Computed values

## Hf2V2Si3Ge (Pm), +1.6% biaxial strain in the (001) plane
DFT (r2SCAN) results
V/N: 15.6 Å³/atom